In-Zn-O in the amorphous phase (In:Zn at. ratio 1:5), O atom (bonded to 1 In and 3 Zn; 3.65 Å from the defect) at an O vacancy holding one H (charge -1; as H on metal; the missing O was bonded to 1 In and 3 Zn; nearest metals Zn at 1.6 Å, Zn at 1.9 Å, In at 2.1 Å, Zn at 2.5 Å and Zn at 3.1 Å) | r2SCAN (remark: such values missed their lab check; a learned potential made the glass; it may ionize in a larger cell; metals trap two of the electrons, and in HSE06 such forms are almost never as stable as charge +1) | ¹⁷O quadrupolar coupling constant C_Q -2.60 MHz | electric-field-gradient (EFG) asymmetry η 0.82
amorphous In-Ga-Zn-O (In:Ga:Zn = 1:4:1), O atom (bonded to 3 Ga at 1.87 to 1.89 Å), quenched sample no. 8, free of defects | r²SCAN with semicore states (remark: such values missed their lab check; a learned potential made the glass) | ¹⁷O quadrupolar coupling constant C_Q 6.01 MHz